Computed values

Cs2AlH4F (#123) was studied in RPA@r²SCAN, where its mixing enthalpy with respect to P4/mmm Cs2AlF5 and P4/mmm Cs2AlH5 equals 19.43 meV/atom.

Within DFT-LDA, Cs2AlHF4 (#123) (remark: doubtful: it includes the strain energy of another functional's geometry) is found to have a mixing enthalpy with respect to P4/mmm Cs2AlF5 and P4/mmm Cs2AlH5 of 24.09 meV/atom.